Simulation summary

Crystal; System; Functional; Remark; Result
thermal ALD of Ni2Al3 on Al-terminated Ni2Al3(10-11) from Ni(dmap)2, then Al(CH3)2Cl, then H2; doses: 10 Pa for 2 s then 100 Pa for 10 s then 100 Pa for 10 s, with 5 s purges, dmap: 1-dimethylamino-2-propoxide; a mean-field microkinetic model on r2SCAN+rVV10//rev-vdW-DF2 (worse than guessing on published processes); "this model missed its lab check; growth from the precursor alone may be false; the precursor already loosens a ligand as it lands; the model has no sink for the precursor's carbon, so any that stays limits growth; saturation is unsure, as dense layers rebuild the surface; growth, with solid C favoured; the amount may depend on the film's assumed reach; the co-reactant alone keeps depositing its own metal"; "net Al deposition per ALD cycle at 300 °C 5.2 atoms/nm²; net Ni deposition per ALD cycle at 300 °C 3.3 atoms/nm²"
thermal ALD of CuAl on Al/Cu-terminated η2-CuAl(001) (axes b < c < a) from [Cu(Me-amd)]2, then Al(C2H5)3; doses: 10 Pa for 2 s then 100 Pa for 10 s, with 5 s purges, Me-amd: N,N'-dimethylacetamidinate; a mean-field microkinetic model on rev-vdW-DF2 (worse than guessing on published processes); "this model missed its lab check; growth from the precursor alone may be false; the precursor already loosens a ligand as it lands; the model has no sink for the precursor's carbon, so any that stays limits growth; growth, with solid C favoured; the co-reactant alone keeps depositing its own metal; not yet steady"; "net Al deposition per ALD cycle at 300 °C 2.7 atoms/nm²; net Cu deposition per ALD cycle at 300 °C 2.3 atoms/nm²"
thermal ALD of ZrAl3 on Al-terminated D023-ZrAl3(110) from Zr(N(CH3)2)3Cp, then Al(CH3)2Cl, then H2; doses: 10 Pa for 2 s then 100 Pa for 10 s then 100 Pa for 10 s, with 5 s purges; a mean-field microkinetic model on r2SCAN+rVV10//rev-vdW-DF2 (worse than guessing on published processes); "this model missed its lab check; the model has no sink for the precursor's carbon, so any that stays limits growth; no growth of ZrAl3, with solid C favoured; that may be false, as this functional puts deposition too far uphill"; "net Al deposition per ALD cycle at 200 °C 0.00 atoms/nm²; net Zr deposition per ALD cycle at 200 °C 0.00 atoms/nm²"
thermal-mode ALD of CoAl, step 1 Co(CO)₃(NO), step 2 Al(CH₃)₃, on the CoAl(110) growth surface with both Al and Co in the terminating layer; doses: 10 Pa for 2 s then 100 Pa for 10 s, with 5 s purges; a mean-field microkinetic model on optB88-vdW//rev-vdW-DF2 (worse than guessing on published processes); "this model missed its lab check; growth from the precursor alone may be false; the model has no sink for the precursor's carbon, so any that stays limits growth; saturation is unsure, as dense layers rebuild the surface; no growth of CoAl, with solid C favoured; that may be false, as this functional puts deposition too far uphill"; "net Al deposition per ALD cycle at 400 °C 0.00 atoms/nm²; net Co deposition per ALD cycle at 400 °C 0.00 atoms/nm²"
thermal ALD of NiAl on Al-terminated NiAl(100) from Ni(iPr-dad)2, then Al(CH3)2Cl, then H2; doses: 10 Pa for 2 s then 100 Pa for 10 s then 100 Pa for 10 s, with 5 s purges, iPr-dad: 1,4-diisopropyl-1,4-diazabutadiene; a mean-field microkinetic model on RPBE//rev-vdW-DF2 (worse than guessing on published processes); "this model missed its lab check; the model has no sink for the precursor's carbon, so any that stays limits growth; some by-products' volatility is assumed; saturation is unsure, as dense layers rebuild the surface; no growth of NiAl, with solid C favoured; that may be false, as this functional puts deposition too far uphill; the co-reactant alone keeps depositing its own metal"; "net Al deposition per ALD cycle at 300 °C 0.00 atoms/nm²; net Ni deposition per ALD cycle at 300 °C 0.00 atoms/nm²"
Al₃Ti deposition by thermal ALD with successive exposures of aluminum-terminated Al₃Ti(110) to Ti(CH₃)Cl₃, Al(N(CH₃)₂)3 and H₂; doses: 10 Pa for 2 s then 100 Pa for 10 s then 100 Pa for 10 s, with 5 s purges; a mean-field microkinetic model on optB88-vdW//rev-vdW-DF2 (worse than guessing on published processes); "this model missed its lab check; growth from the precursor alone may be false; the model has no sink for the precursor's carbon, so any that stays limits growth; saturation is unsure, as dense layers rebuild the surface; no growth of Al3Ti, with solid TiC favoured; that may be false, as this functional puts deposition too far uphill"; "net Al deposition per ALD cycle at 100 °C 0.00 atoms/nm²; net Ti deposition per ALD cycle at 100 °C 0.066 atoms/nm²"